Relaxed structures from a DFT study of cleavage through a sheet of Pb on Ru sites in the (0001) plane of Ru (P63/mmc); 3.95 Pb per nm² or 1 per 4 primitive cells of the plane, neutral cell, cut between atomic planes 2.13 Å apart

They can include metastable forms, forms that only their symmetry keeps from distorting, and reference structures, such as a clean host or a free molecule. Many lattices were held, and may come from another functional. Learned potentials proposed many of the starting structures, and made any amorphous part.

A slab (1 Pb and 31 Ru atoms), relaxed in r2SCAN with the first 8 atoms held:
32
Lattice="5.4084 0 0 2.7042 4.6838 0 0 0 27.4" pbc="T T F"
Ru 1.352 0.781 12.641
Ru 4.056 0.781 12.641
Ru 2.704 3.123 12.641
Ru 5.408 3.123 12.641
Ru 2.704 1.561 14.771
Ru 5.408 1.561 14.771
Ru 4.056 3.903 14.771
Ru 6.76 3.903 14.771
Ru 2.704 1.561 6.334
Ru 5.409 1.561 6.334
Ru 4.056 3.903 6.337
Ru 6.76 3.903 6.334
Ru 1.352 0.779 8.375
Ru 4.056 0.781 8.385
Ru 2.706 3.123 8.375
Ru 5.407 3.123 8.375
Ru 2.703 1.562 10.512
Ru 5.409 1.562 10.512
Ru 4.056 3.903 10.518
Ru 6.76 3.902 10.512
Ru 1.352 0.782 16.894
Ru 4.056 0.781 16.885
Ru 2.703 3.122 16.894
Ru 5.41 3.122 16.894
Ru 2.739 1.541 19.011
Ru 5.374 1.541 19.011
Ru 4.056 3.903 19.016
Ru 6.76 3.943 19.011
Ru 1.352 0.789 21.053
Ru 2.697 3.118 21.053
Ru 5.415 3.118 21.053
Pb 4.056 0.781 22.035

A periodic cell of the crystal with a sheet of the guest (PbRu31), relaxed in r2SCAN:
{"group": "P-6m2", "cell": {"a": 5.408, "c": 17.211}, "sites": [["Pb", "1c", "1/3", "2/3", 0], ["Ru", "1d", "1/3", "2/3", 0.5], ["Ru", "2g", 0, 0, 0.1252], ["Ru", "2g", 0, 0, 0.3762], ["Ru", "2h", "1/3", "2/3", 0.252], ["Ru", "3j", 0.3299, 0.1649, 0], ["Ru", "3k", 0.3324, 0.1662, 0.5], ["Ru", "6n", 0.0002, 0.5001, 0.3766], ["Ru", "6n", 0.3291, 0.1645, 0.2537], ["Ru", "6n", 0.5044, 0.0088, 0.1328]]}
